Calculated properties

When the C–Sc complex (C_Si–Sc_Si) in 4H-carborundum (4H polytype, charge 0, spin 1/2, on the hexagonal site of Si and the quasi-cubic site of Si, about Cs symmetry, nucleus: C with 4 Si at 1.88 Å, 2.9 Å from the atom with the most spin, mean of 2 alike) is calculated with r²SCAN on HSE06 geometries (remark: in a test radical the isotropic part was over 25% off the all-electron value), the ¹³C isotropic hyperfine parameter a_iso is 21.3 MHz and the anisotropic ¹³C HFC A_aniso (A∥ = A_iso + 2A_aniso) is 5.31 MHz.
When the Al–Be complex (Al_C–Be_C) in cubic diamond (carbon) (charge 0, spin 1/2, about Cs symmetry, nucleus: C with 4 C at 1.50 to 1.55 Å, 1.5 Å from the atom with the most spin) is calculated with r²SCAN on HSE06 geometries (remark: in a test radical the isotropic part was over 25% off the all-electron value), the ¹³C isotropic hyperfine parameter a_iso is -11.4 MHz and the anisotropic ¹³C HFC A_aniso (A∥ = A_iso + 2A_aniso) is 1.43 MHz.